DFT results

r2SCAN gives VIr on top of Si(001) an interface energy of 0.55 J/m².
r2SCAN predicts that TiRe on top of AlN(0001) has an interface energy of 2.66 J/m².
r2SCAN gives Rh2Si on SiGe(001) an interface energy of 0.49 J/m².
r2SCAN gives RuGa on 6H-SiC(000-1) an interface energy of 1.52 J/m².
r2SCAN predicts that YH2 on top of c-BN(001) has an interface energy of 2.55 J/m².
r2SCAN predicts that ZrNi on diamond(111) has an interface energy of 2.88 J/m².
r2SCAN predicts that PdSi on top of ZnO(000-1) has an interface energy of 1.00 J/m².
r2SCAN gives CoSi2 on Si(111), with segregated Te an interface energy of 1.00 J/m².
r2SCAN gives Pd3P on top of Si(111) an interface energy of -0.05 J/m².
r2SCAN predicts that ScPd2Ga on top of diamond(001) has an interface energy of 4.29 J/m².
r2SCAN predicts that Sr on top of CdS(0001) has an interface energy of -4.79 J/m².
r2SCAN gives TaSi2 on top of diamond(001) an interface energy of 4.40 J/m².
r2SCAN gives Nb3In on 4H-SiC(0001) an interface energy of 1.21 J/m².
r2SCAN predicts that Nb2AlC on top of InGaP2(001) has an interface energy of 0.01 J/m².
r2SCAN predicts that Y5Si3 on top of Si(001), with segregated Sb has an interface energy of 0.10 J/m².
r2SCAN predicts that NbGe2 on c-BN(001) has an interface energy of 4.31 J/m².